Calculated properties

HSE06 hybrid DFT gives monoclinic Cs₂TlH₃F₆ (space group C2/m, #12) a computed electronic band gap of 6.4 eV.
HSE03 predicts that the (010) face of orthorhombic ordered Mg₀.₄Cd₀.₆S₀.₈Se₀.₂ (space group Imm2, #44) (thickness t = 8.2 Å) has a computed electronic band gap of 2.6 eV.